DFT results

tetragonal HfNb3 in P4/mmm, #123
functional: PBEsol+SOC
N(E) within ~0.2 eV of EF: 1.708 states/eV per atom
average vF: 4.123 10⁵ m/s

monoclinic GaN6Sc5 in P2/m, #10
functional: PET-OMAD-S (machine-learned potential)
formation energy from the elements: -1.76 eV per atom

orthorhombic Al3PtTiW in Amm2, #38, -3% uniaxial strain along [010]
functional: HISS
volume: 14.7 A^3/atom

rhombohedral CdS5Zn4 in R3m, #160
functional: Stillinger-Weber (force field)
bulk modulus K: 79 GPa